First-principles data

Formula; Case; Method; Remark; Result
α-cristobalite SiO2(101) with 4.9 Q3 silanols (single Si-OH) per nm²; "reaction O-TaCl4* + SiH4 → O-TaHCl3* + SiH3Cl (ligand swap with a co-reactant; following O-H* + TaCl5 → O-TaCl4* + HCl; the grafted Ta is bonded to one O and one OH of the surface), 1.63 nm² cell"; transition-state theory on ωB97M-V//r2SCAN+rVV10; not checked against measurements; "log10(rate/s⁻¹) per free site from the gas at 1 Torr, 100 °C -8.5; log10(rate/s⁻¹) per free site from the gas at 1 Torr, 200 °C -6.0; log10(rate/s⁻¹) per free site from the gas at 1 Torr, 300 °C -4.3; log10(rate/s⁻¹) per free site from the gas at 1 Torr, 400 °C -3.1; log₁₀ of the first-order rate constant for reaction from the adsorbed state, in s⁻¹, at 100 °C -3.2; log₁₀ of the first-order rate constant for reaction from the adsorbed state, in s⁻¹, at 200 °C 0.0"
Ge(111), with one H on each top Ge atom; etch step (*Ge)SiI3 + I2(g) → *GeI + SiI4(g) (I2 breaking the last Si-Ge back bond), 1.25 nm² cell; transition-state theory on rev-vdW-DF2//r2SCAN+rVV10; "r2SCAN+rVV10 missed its lab check on barriers; a lower path may exist"; "log10(r/s⁻¹) for barrier crossing per vacant site from the gas at 1 Torr and 25 °C -13.0; log10(r/s⁻¹) for barrier crossing per vacant site from the gas at 1 Torr and 250 °C -6.6; log10(r/s⁻¹) for barrier crossing per vacant site from the gas at 1 Torr and 600 °C -3.0; base-10 logarithm of the first-order rate constant in s⁻¹ for reaction of the adsorbed reactant at 25 °C -11.4; base-10 logarithm of the first-order rate constant in s⁻¹ for reaction of the adsorbed reactant at 250 °C -1.2; base-10 logarithm of the first-order rate constant in s⁻¹ for reaction of the adsorbed reactant at 600 °C 4.3"
clean Si(001)-2×1 (4-dimer supercell); "reaction SiHCl3(g) → SiHCl2* + Cl* (dissociative adsorption; the two halves go to the two atoms of one dimer) at whichever two nearby dimer atoms give the lowest path (bare Si and bare Si), 1.18 nm² cell"; transition-state theory on rev-vdW-DF2//r2SCAN+rVV10; r2SCAN+rVV10 missed its lab check on barriers; "log10(rate/s⁻¹) per free site from the gas at 1 Torr, 400 °C 2.2; log10(rate/s⁻¹) per free site from the gas at 1 Torr, 600 °C 2.0; log10(rate/s⁻¹) per free site from the gas at 1 Torr, 800 °C 1.9; log10(rate/s⁻¹) per free site from the gas at 1 Torr, 1000 °C 1.9; log₁₀ of the first-order rate constant for reaction from the adsorbed state, in s⁻¹, at 400 °C 10.6; log₁₀ of the first-order rate constant for reaction from the adsorbed state, in s⁻¹, at 600 °C 10.9"
clean Si(001)-2x1, one C in the nearest non-bonded like site of the top layer; reaction GeH4(g) → GeH3* + H* (dissociative adsorption) at the two atoms of one dimer (bare Si and bare Si), 2.36 nm² cell; transition-state theory on HSE06-D3(BJ)//r2SCAN+rVV10; r2SCAN+rVV10 missed its lab check on barriers; "log10(rate/s⁻¹) per free site from the gas at 1 Torr, 400 °C 4.1; log10(rate/s⁻¹) per free site from the gas at 1 Torr, 600 °C 3.8; log10(rate/s⁻¹) per free site from the gas at 1 Torr, 800 °C 3.7; log10(rate/s⁻¹) per free site from the gas at 1 Torr, 1000 °C 3.7; log₁₀ of the first-order rate constant for reaction from the adsorbed state, in s⁻¹, at 400 °C 10.2; log₁₀ of the first-order rate constant for reaction from the adsorbed state, in s⁻¹, at 600 °C 10.6"
Cl-passivated Si(001)-(2×1); "reaction AsH3(g) + Cl* → AsH2* + HCl(g) (exchange with a surface group; the two bonds swap partners) at a surface Ge atom next to Ge, 2.36 nm² cell"; transition-state theory on r2SCAN+rVV10; not checked against measurements; "log10(rate/s⁻¹) per free site from the gas at 1 Torr, 400 °C -3.1; log10(rate/s⁻¹) per free site from the gas at 1 Torr, 600 °C -1.8; log10(rate/s⁻¹) per free site from the gas at 1 Torr, 800 °C -1.0; log10(rate/s⁻¹) per free site from the gas at 1 Torr, 1000 °C -0.3"
m-HfO2(-111) surface with mixed hydroxylation, 2.3 bridging and 2.3 terminal OH per nm²; reaction Mo(CO)6 → Mo(CO)5* + CO (neutral ligand's displacement), 1.31 nm² cell; transition-state theory on RPBE//r2SCAN+rVV10; "not checked against measurements; the barrier may be largely the molecule's release from another site"; "log10(rate/s⁻¹) per free site from the gas at 1 Torr, 100 °C -26.2; log10(rate/s⁻¹) per free site from the gas at 1 Torr, 200 °C -20.6; log10(rate/s⁻¹) per free site from the gas at 1 Torr, 300 °C -16.9; log10(rate/s⁻¹) per free site from the gas at 1 Torr, 400 °C -14.3"
otherwise H-covered Si(001)-2×1, with one P atom just under the site; reaction Ge2H6(g) → GeH3* + GeH3* (dissociative adsorption) at the two atoms of one dimer (bare Si and bare Si), 2.36 nm² cell; transition-state theory on rev-vdW-DF2//r2SCAN+rVV10; "r2SCAN+rVV10 missed its lab check on barriers; a lower path may exist"; "log10(rate/s⁻¹) per free site from the gas at 1 Torr, 400 °C 0.8; log10(rate/s⁻¹) per free site from the gas at 1 Torr, 600 °C 1.2; log10(rate/s⁻¹) per free site from the gas at 1 Torr, 800 °C 1.4; log10(rate/s⁻¹) per free site from the gas at 1 Torr, 1000 °C 1.7; log₁₀ of the first-order rate constant for reaction from the adsorbed state, in s⁻¹, at 400 °C 8.8; log₁₀ of the first-order rate constant for reaction from the adsorbed state, in s⁻¹, at 600 °C 9.7"
hydroxylated α-Al2O3(0001) with 15.3 bridging OH/nm²; "reaction O-SiMe2(NMe2)* + H2O → O-SiMe2(OH)* + HNMe2 (co-reactant's ligand exchange; following O-H* + SiMe2(NMe2)2 → O-SiMe2(NMe2)* + HNMe2; the grafted Si is bonded to one O of the surface), 1.37 nm² cell"; transition-state theory on HSE06-D3(BJ)//r2SCAN+rVV10; r2SCAN+rVV10 missed its lab check on barriers; "log10(rate/s⁻¹) per free site from the gas at 1 Torr, 100 °C -14.4; log10(rate/s⁻¹) per free site from the gas at 1 Torr, 200 °C -11.0; log10(rate/s⁻¹) per free site from the gas at 1 Torr, 300 °C -8.9; log10(rate/s⁻¹) per free site from the gas at 1 Torr, 400 °C -7.3; log₁₀ of the first-order rate constant for reaction from the adsorbed state, in s⁻¹, at 100 °C -12.0; log₁₀ of the first-order rate constant for reaction from the adsorbed state, in s⁻¹, at 200 °C -7.0"
bare GaN(10-10); etch step CH3Cl(g) → CH3 (on 1 N) + Cl (on 1 Ga) (CH3Cl breaking its C-Cl bond), 0.99 nm² cell; transition-state theory on HSE06-D3(BJ)//r2SCAN+rVV10; not checked against measurements; "log10(r/s⁻¹) for barrier crossing per vacant site from the gas at 1 Torr and 250 °C -5.4; log10(r/s⁻¹) for barrier crossing per vacant site from the gas at 1 Torr and 600 °C -2.3; base-10 logarithm of the first-order rate constant in s⁻¹ for reaction of the adsorbed reactant at 25 °C -14.0; base-10 logarithm of the first-order rate constant in s⁻¹ for reaction of the adsorbed reactant at 250 °C -2.9; base-10 logarithm of the first-order rate constant in s⁻¹ for reaction of the adsorbed reactant at 600 °C 3.0"
β-phase Ga2O3(010) surface after hydroxylation, with areal densities of 5.8 nm⁻² for terminal OH and 5.8 nm⁻² for bridging OH; reaction OH* + EtSH → SEt* + H2O (surface group's replacement), 1.37 nm² cell; transition-state theory on rev-vdW-DF2//r2SCAN+rVV10; "not checked against measurements; the products lie above the transition state"; "log10(rate/s⁻¹) per free site from the gas at 1 Torr, 100 °C 4.8; log10(rate/s⁻¹) per free site from the gas at 1 Torr, 200 °C 3.9; log10(rate/s⁻¹) per free site from the gas at 1 Torr, 300 °C 3.3; log10(rate/s⁻¹) per free site from the gas at 1 Torr, 400 °C 2.9; log₁₀ of the first-order rate constant for reaction from the adsorbed state, in s⁻¹, at 100 °C 9.1; log₁₀ of the first-order rate constant for reaction from the adsorbed state, in s⁻¹, at 200 °C 9.9"
(0001) surface of β-Si3N4 terminated by NH2 (6.0 nm⁻²) and NH (6.0 nm⁻²); etch step (*N)2(*NH)SiF + NH3(g) → (*N)2SiF(NH2)···*NH2 (NH3 adding across the Si-N back bond (to *NH)), 1.50 nm² cell; transition-state theory on HSE06-D3(BJ)//r2SCAN+rVV10 with a CCSD(T) cluster correction; "r2SCAN+rVV10 missed its lab check on barriers; a higher saddle may lie on the way"; "log10(r/s⁻¹) for barrier crossing per vacant site from the gas at 1 Torr and 25 °C -34.1; log10(r/s⁻¹) for barrier crossing per vacant site from the gas at 1 Torr and 250 °C -18.6; log10(r/s⁻¹) for barrier crossing per vacant site from the gas at 1 Torr and 600 °C -10.2; base-10 logarithm of the first-order rate constant in s⁻¹ for reaction of the adsorbed reactant at 25 °C -29.7; base-10 logarithm of the first-order rate constant in s⁻¹ for reaction of the adsorbed reactant at 250 °C -12.4; base-10 logarithm of the first-order rate constant in s⁻¹ for reaction of the adsorbed reactant at 600 °C -3.2"
Si0.75Ge0.25(001) 2×1 surface with spectator H adatoms away from the reaction site, its in-plane lattice fixed to that of Si (−1.0% strain); reaction Si2H6(g) → SiH3* + SiH3* (dissociative adsorption) at the two atoms of one dimer (bare Si and bare Si), 2.36 nm² cell; transition-state theory on rev-vdW-DF2//r2SCAN+rVV10; "r2SCAN+rVV10 missed its lab check on barriers; one random arrangement of the alloy"; "log10(rate/s⁻¹) per free site from the gas at 1 Torr, 400 °C 0.8; log10(rate/s⁻¹) per free site from the gas at 1 Torr, 600 °C 1.1; log10(rate/s⁻¹) per free site from the gas at 1 Torr, 800 °C 1.4; log10(rate/s⁻¹) per free site from the gas at 1 Torr, 1000 °C 1.6; log₁₀ of the first-order rate constant for reaction from the adsorbed state, in s⁻¹, at 400 °C 9.0; log₁₀ of the first-order rate constant for reaction from the adsorbed state, in s⁻¹, at 600 °C 9.9"
clean GaAs(111)B-2×2; reaction Al(CH3)3(g) → Al(CH3)2* + CH3* (dissociative adsorption) at two atoms of one trimer (bare As and bare As), 1.66 nm² cell; transition-state theory on r2SCAN+rVV10; this method missed its lab check on barriers; "log10(rate/s⁻¹) per free site from the gas at 1 Torr, 400 °C -6.4; log10(rate/s⁻¹) per free site from the gas at 1 Torr, 550 °C -5.1; log10(rate/s⁻¹) per free site from the gas at 1 Torr, 700 °C -4.2; log₁₀ of the first-order rate constant for reaction from the adsorbed state, in s⁻¹, at 400 °C 1.3; log₁₀ of the first-order rate constant for reaction from the adsorbed state, in s⁻¹, at 550 °C 3.3; log₁₀ of the first-order rate constant for reaction from the adsorbed state, in s⁻¹, at 700 °C 4.7"